First-principles data

tetragonal Sr2Cu2CoO2S2(100) (space group No. 139) (3.8 Å thick film) was studied in r2SCAN meta-GGA, where its calculated band gap equals 0.0 eV.
A thin film exposing the (110) face of Ta4VMo (thickness t ≈ 9 Å) was studied in r2SCAN meta-GGA, where its electron work function equals 4.8 eV.